DFT results

| compound | system | method | remark | result |
|---|---|---|---|---|
| H2 adsorbed on Mo(111) | - | rev-vdW-DF2 | - | zero-point energy change on adsorption 0.09 eV; net Bader charge on the adsorbate -0.16 e; work function change on adsorption (one adsorbate per 1.2 nm²) -0.05 eV; highest harmonic wavenumber of the adsorbate 2717 cm-1 |
| AlCl2F adsorbed on Al/Co-terminated CoAl(110) | - | rev-vdW-DF2 | some starts fell apart, so it may be short-lived | zero-point energy change on adsorption 0.01 eV; net Bader charge on the adsorbate -0.26 e; work function change on adsorption (one adsorbate per 0.91 nm²) 0.74 eV; highest harmonic wavenumber of the adsorbate 553 cm-1 |
| cyclo-CH2CH2CH2CHCH_ads at the W(110) surface | - | rev-vdW-DF2 | - | zero-point energy change on adsorption -0.07 eV; net Bader charge on the adsorbate -0.84 e; work function change on adsorption (one adsorbate per 1.14 nm²) -0.72 eV; highest harmonic wavenumber of the adsorbate 2999 cm-1 |
| Ni(tmeda)Cl2 adsorbed on Si-terminated NiSi2(111) | tmeda: tetramethylethylenediamine | rev-vdW-DF2 | some starts fell apart, so it may be short-lived | zero-point energy change on adsorption -0.02 eV; net Bader charge on the adsorbate -0.50 e; work function change on adsorption (one adsorbate per 1.54 nm²) -1.54 eV; highest harmonic wavenumber of the adsorbate 3062 cm-1 |
| SiCl3CH3 on the Si-terminated (110) surface of Mo5Si3 | - | rev-vdW-DF2 | - | zero-point energy change on adsorption 0.01 eV; net Bader charge on the adsorbate -0.05 e; work function change on adsorption (one adsorbate per 1.01 nm²) 0.02 eV; highest harmonic wavenumber of the adsorbate 3034 cm-1 |
| CH3I on Si-terminated tetragonal MoSi2(112) | - | rev-vdW-DF2 | - | zero-point energy change on adsorption 0.02 eV; net Bader charge on the adsorbate 0.11 e; work function change on adsorption (one adsorbate per 1.24 nm²) -0.57 eV; highest harmonic wavenumber of the adsorbate 3106 cm-1 |
| cyclo[C(CH2CH3)(SiI3)CHCHCHCH]/CoSi2(111) adsorption system (Si-terminated surface) | - | rev-vdW-DF2 | - | zero-point energy change on adsorption 0.01 eV; net Bader charge on the adsorbate 0.03 e; work function change on adsorption (one adsorbate per 1.49 nm²) -0.43 eV; highest harmonic wavenumber of the adsorbate 3137 cm-1 |
| CO2 on Ir(211) | - | rev-vdW-DF2 | - | zero-point energy change on adsorption -0.01 eV; net Bader charge on the adsorbate -0.53 e; work function change on adsorption (one adsorbate per 1.09 nm²) 0.63 eV; highest harmonic wavenumber of the adsorbate 1643 cm-1 |
| NO on the Si-terminated (110) surface of Mo3Si | - | rev-vdW-DF2 | - | zero-point energy change on adsorption 0.07 eV; net Bader charge on the adsorbate -0.48 e; work function change on adsorption (one adsorbate per 1.35 nm²) 0.22 eV; highest harmonic wavenumber of the adsorbate 1693 cm-1 |
| adsorbed atomic I on Al-terminated RuAl(100) | - | rev-vdW-DF2 | - | zero-point energy change on adsorption 0.01 eV; net Bader charge on the adsorbate -0.78 e; work function change on adsorption (one adsorbate per 1.07 nm²) 0.87 eV; highest harmonic wavenumber of the adsorbate 114 cm-1 |
| CH3CH(CH3)CH2CH(CH3)CH3 on Ru(10-11) | - | rev-vdW-DF2 | - | zero-point energy change on adsorption -0.05 eV; net Bader charge on the adsorbate 0.02 e; work function change on adsorption (one adsorbate per 0.93 nm²) -1.10 eV; highest harmonic wavenumber of the adsorbate 3013 cm-1 |
| SiI3OC(CH3)(CHC(CH3)(O))/PtSi(011) (Si-terminated, cell axes b < a < c) | - | rev-vdW-DF2 | a lower, chelated state may have been missed | zero-point energy change on adsorption 0 eV; net Bader charge on the adsorbate -1.32 e; work function change on adsorption (one adsorbate per 1.58 nm²) -0.36 eV; highest harmonic wavenumber of the adsorbate 3069 cm-1 |